First-principles data

crystal & space group & system & theory & remark & result \\
\hline
amorphous GaZnO_x (Ga/Zn = 2/1) & - & Zn atom (bonded to 3 O; 3.86 Å from the defect) at interstitial H (charge -1; as a hydroxyl; nearest metals Ga at 2.5 Å, Ga at 2.7 Å, Ga at 3.1 Å, Ga at 3.3 Å and Ga at 3.3 Å) & LAK on r2SCAN geometries & such values missed their lab check; a learned potential made the glass; metals trap two of the electrons; includes a lasting rearrangement of the glass & ⁶⁷Zn NQCC (C_Q) 46.3 MHz \\
β-Si3N4(10-10) with 4.5 NH2 and 4.5 NH per nm² & - & etch step (*N)SiF3 + HF(g) + NH3(g) → *NH + NH3(g) + SiF4(g) (HF breaking the last Si-N back bond, with NH3 as the proton's relay; once the site has reacted with 2 HF; the site also has a dative bond to *NH2), 1.32 nm² cell & transition-state theory on HSE06-D3(BJ)//r2SCAN+rVV10 with a ωB97M-V cluster correction & r2SCAN+rVV10 missed its lab check on barriers; the products lie above the transition state; this method's largest rise lies between other states & base-10 logarithm of the first-order rate constant in s⁻¹ for reaction of the adsorbed reactant at 25 °C -5.2; base-10 logarithm of the first-order rate constant in s⁻¹ for reaction of the adsorbed reactant at 250 °C 2.1; base-10 logarithm of the first-order rate constant in s⁻¹ for reaction of the adsorbed reactant at 600 °C 6.0 \\
c-BN & - & molybdenum interstitial (Mo_i), neutral charge state, defect density 1×10²⁰ cm⁻³ & r2SCAN + T-matrix and Boltzmann transport & this method missed its lab check & avg. phonon-defect relaxation rate 1/τ_def (f = 3 THz) 6.6 ns⁻¹; avg. phonon-defect relaxation rate 1/τ_def (f = 4 THz) 34 ns⁻¹; avg. phonon-defect relaxation rate 1/τ_def (f = 6 THz) 810 ns⁻¹; avg. phonon-defect relaxation rate 1/τ_def (f = 8 THz) 500 ns⁻¹; avg. phonon-defect relaxation rate 1/τ_def (f = 12 THz) 360 ns⁻¹; avg. phonon-defect relaxation rate 1/τ_def (f = 16 THz) 270 ns⁻¹ \\
(001) face of silicon (2×1 structure, rest of the surface covered with H) & - & band of the rock of CH3 bonded to Si (2 modes per cell) at the reacting site after the step SiH3CH3(g) → SiH3* + CH3* (at the two atoms of one dimer (bare Si and bare Ge)), A_cell = 2.4 nm² & PBEsol & not checked against measurements; the product may have lower forms; rough, from few k-points & absolute IR intensity A per cell (E ∥ surface, both directions summed) 360 km/mol \\
a shorted capacitor of polar (Pca21) HfO2 (001) between Mo(110) electrodes & - & 8 cation planes thick, bcc Mo strained to fit the film, abrupt single-domain model, polarization counted from cubic fluorite, with 1/2 O removed and 1/2 N added for each outermost cation at its top interface, polarized toward the top interface, planes counted from the interface that the polarization points away from & r2SCAN+rVV10 & not checked against measurements & DOS(EF) of cation plane 7 0.016 per eV per cation; DOS(EF) of cation plane 8 0.18 per eV per cation \\
gaseous ReBr5 & - & name: rhenium pentabromide & binary-encounter-Bethe (BEB) theory on G0W0 levels//ωB97X-D3(BJ) & not checked against measurements & total electron-impact ionization cross section at the peak 27.3 Å²; electron energy at the ionization cross section maximum 61 eV \\
the reaction AlH2(Cp)* → AlH2* + (Cp)* on Al/Ru-terminated RuAl(110) & - & - & RPBE//rev-vdW-DF2 & an adsorbate's ring lies on the surface, and has nearly left its metal; only an estimate, as no saddle converged; further bonds break past the saddle & forward barrier Ea,fwd, referenced to the adsorbed reactant 0.79 eV \\
Si dangling bond (backed by three O) with added S near the interface of SiO2 on Si0.75Ge0.25(110) strained to Si & - & 4.3 Å deep in a-SiO2, measured from interface 2 & HISS & one site in one model; the site was built around H, so may be tight; a lower structure may be missing; not checked against measurements & passivation reaction energy (negative if exothermic) exchanging atoms with orthorhombic S8 (Fermi level at mid-gap of Si0.75Ge0.25) -0.65 eV; passivation reaction energy (negative if exothermic) from H2S, releasing H2 (Fermi level at mid-gap of Si0.75Ge0.25) -0.16 eV \\
gas-phase ligand-exchange reaction Mo(CH2CHCH2)4 + Si2H6 → MoH(CH2CHCH2)3 + CH2CHCH2SiH2SiH3 & - & - & PBE0-D3(BJ)//ωB97X-D3(BJ) & not checked against measurements; part of the path wasn't followed, so the barrier may be higher & enthalpy of activation at 298 K (singlet pathway, from separated reactants) 111.0 kJ mol⁻¹ \\
SiO2 & - & primary O recoil, alpha-quartz phase, 2 bonds to silicon, simulation cell of 180 atoms at 0 K, initial velocity roughly 3° from [10-10] and 28° from head-on to a bonded neighbour, Si atom 1.4 Å forward along that line and 0.8 Å off it & r2SCAN molecular dynamics & this method missed its lab check in oxides & TDE for any surviving defect 34.2 eV; displacement threshold energy Ed for creating a Frenkel pair of any atom 37.4 eV \\
the reaction Ni(EtCp)2(g) + 5/3 (CH3)2NNH2(g) → Ni(s) + 7 C2H4(g) + 10/3 HCN(g) & - & - & optB88-vdW//rev-vdW-DF2 & this method missed its lab check, putting depositions too far uphill & electronic reaction energy ΔEr 5.85 eV; reaction free energy ΔG(T = 200 °C, pi = 1 bar for each gas) -0.89 eV; reaction free energy ΔG(T = 300 °C, pi = 1 bar for each gas) -2.13 eV; reaction free energy ΔG(T = 400 °C, pi = 1 bar for each gas) -3.36 eV \\
ZrSi2 & Cmcm, orthorhombic & C49, cell axes c < a < b, [001] tensile loading with transverse stresses relaxed to zero & r²SCAN & past the first instability in r2SCAN & lateral strain ε_lat parallel to [100] at 25% axial extension -5.0 %; lateral strain ε_lat parallel to [100] at 27.5% axial extension -6.3 % \\
wurtzite AlN & P63mc & C on N's site next to C on N's site, charge +1, spin 1/2, about Cs symmetry, nucleus: N with 4 Al at 1.86 to 1.90 Å, 3.16 Å from the atom with the most spin, mean of 2 alike & PBEsol on HSE06 geometries & this charge is never the stable one & a_iso(¹⁴N) 4.20 MHz; axial part b of the ¹⁴N hyperfine interaction (A∥ = a_iso + 2b) 1.43 MHz; ¹⁴N quadrupole coupling constant e²qQ/h -0.32 MHz; site spin magnetisation (Voronoi-cell integration) 0.027 electrons \\
CdMg3Te4 & P-43m, cubic & gold dopant on a magnesium site (Au_Mg), ordered alloy, Au and Mg chemical potentials of 0 and 0 eV, respectively, referenced to the pure elements & r2SCAN+rVV10 with HSE06 band edges + a polaron self-interaction correction & not checked against measurements & ΔEf(q = 0) with the Fermi energy at the VBM 3.00 eV \\
amorphous Ta2O5 surface with OH at an areal density of 4.7 nm⁻² & - & surface O atom (bonded to Ta, and to Si of the adsorbate; accepting an H bond from O; 1.2 Å below the adsorbate-free surface's top heavy atom) beside reacted SiCl4 (split into Cl3Si (on O) and Cl (with no bond to the surface)), surface concentration Γ = 0.79 nm⁻² & r2SCAN on r2SCAN+rVV10 geometries & one small patch, and a learned potential made the glass; the surface is metastable, as it has a lower form; other products may be lower & atoms-in-molecules (AIM) charge on O in the ground state -1.45 e; O Bader charge (core-hole state, incl. hole charge) -0.85 e \\
free-standing (100) slab of polar orthorhombic (Pca21) HfO2 with 6 cation layers & - & c-polar, 1×2 surface cell (51 Å²), clean faces, 2 Sc_Hf + 1 V_O, in the middle of the film & LDA on r2SCAN+rVV10 geometries & not checked against measurements; the doped film is only metastable; includes a rearrangement of a face & Sc incorporation energy from bixbyite Sc2O3 with monoclinic HfO2 formed 0.557 eV per Sc; vacuum-level step change abs(ΔE_vac(doped) − ΔE_vac(undoped)) 0.23 eV \\
the gas-phase oxidative addition Pt(CH3)2(CO)2 + HBr → PtH(CH3)2Br(CO)2 & - & - & ωB97M-V//ωB97X-D3(BJ) & this method missed its lab check on transition metals' reaction enthalpies; the path may end in a higher isomer of the product & 298 K reaction enthalpy -3.9 kJ mol⁻¹; Gibbs free energy change for the reaction at 100 °C and 1 bar 50.9 kJ mol⁻¹; Gibbs free energy change for the reaction at 200 °C and 1 bar 66.0 kJ mol⁻¹; Gibbs free energy change for the reaction at 300 °C and 1 bar 81.2 kJ mol⁻¹; Gibbs free energy change for the reaction at 400 °C and 1 bar 96.3 kJ mol⁻¹ \\
amorphous InZnO_x (In/Zn = 1/2) & - & O atom (bonded to 3 In and 1 Zn; 2.23 Å from the defect) at interstitial H (charge -1; as a hydroxyl; nearest metals Zn at 2.5 Å, Zn at 2.5 Å, In at 2.7 Å, In at 2.9 Å and Zn at 3.0 Å) & HSE06 on r2SCAN geometries & such values missed their lab check; a learned potential made the glass; it may ionize in a larger cell; metals trap two of the electrons, and in HSE06 such forms are almost never as stable as charge +1; includes a lasting rearrangement of the glass & ¹⁷O NMR quadrupolar coupling parameter C_Q 1.94 MHz \\
heavily doped β-Ga2O3 (C2/m) in which V occupies 1.67% of the Ga positions (N_V = 6.3×10²⁰ cm⁻³) & - & periodic supercell, dopant charge state q = 0, site next to 6 O, undoped r2SCAN cell parameters, SOC not included & LAK on r2SCAN geometries & not checked against measurements & cell volume times rms matrix element of the dopant potential between conduction states separated by 0.56 Å⁻¹ and lying 0.92 eV from the band edge 38 eV Å³ \\
GaAs & - & vacancy–silicon defect pair (Va_Ga–Si_Ga), charge -1, spin 1/2, about C1 symmetry, nucleus: As with 4 Ga at 2.45 to 2.47 Å, 4.09 Å from the atom with the most spin & DD-PBE0 on HSE06 geometries & - & CQ(⁷⁵As) 9.64 MHz; site spin magnetisation (Voronoi-cell integration) 0.034 electrons \\
gas-phase formation of In(OH)2F and HF from In(OH)F2 and H2O by protonolysis & - & - & PBE0-D3(BJ)//ωB97X-D3(BJ) & - & 298 K reaction enthalpy 20.9 kJ mol⁻¹ \\
the reaction CpH* → (Cp)* + H* on Pt(111) & - & - & harmonic transition-state theory on rev-vdW-DF2 & this method missed its lab check on barriers & log10 of the rate constant of the forward reaction in s⁻¹ at 200 °C 6.8; log10 of the rate constant of the forward reaction in s⁻¹ at 300 °C 8.0; log10 of the rate constant of the forward reaction in s⁻¹ at 400 °C 8.9; log10 kb (s⁻¹ per site, unit coverages) at 300 °C 5.0; log10 of the reactive uptake coefficient per gas-surface collision at T = 300 °C 0.0 \\
N_O with added H near the a-HfO2/a-InGaZn4O7 interface & - & 6.7 Å deep in a-InGaZn4O7, measured from interface 1 & HSE06 & one site in one model; a metastable level; the glass itself may hold the carrier; the passivant doesn't stay bonded at the defect; includes a wider rearrangement of the stack; an unsure charge correction; its depth differs with its charge; this method missed its lab check & +6/+5 trap level above the valence band edge of amorphous InGaZn4O7 2.23 eV \\
clean GaSb (110) facet & - & reaction Sn (adatom) + Ga (top layer) → Sn (top layer) + Ga (adatom) (incorporation of an adatom), lateral cell area of 1.58 nm² & r2SCAN+rVV10 & - & avg. Sn-substrate bond distance (adatom) 3.22 angstrom; average Sn–substrate bond length for Sn incorporated in the top layer 2.86 angstrom \\